Computed values

[r2SCAN+rVV10] yttrium sesquiselenide (#12): ∂Eg/∂p = -80.7 meV/GPa, calculated dE_g/d ln V = 3.74 eV, calculated direct band gap deformation potential ∂Eg,dir/∂ln V = 1.52 eV, B = 46.3 GPa
[DFT (r2SCAN)] Ni4GaAl3 (R3): E_form = -0.6 eV per atom
[r2SCAN shifted to the HSE06 gap] AcScIrO6 (#149): long-wavelength index of refraction = 2.33, high-frequency dielectric constant ε∞ = 5.43, refractive index at 589 nm = 2.72, optical anisotropy Δn in the long-wavelength limit = 0.043, birefringence (λ = 589 nm) = 0.145, threshold energy for direct absorption of 1 per micrometer = 2.22 eV
[DFT (r2SCAN)] Y3Cu2Ga9 (#71): partial DOS of Y 4d states at EF per eV and Y atom = 0.76, partial DOS of Cu 3d states at EF per eV and Cu atom = 0.13, partial DOS of Ga 4s states at EF per eV and Ga atom = 0.063, partial DOS of Ga 4p states at EF per eV and Ga atom = 0.20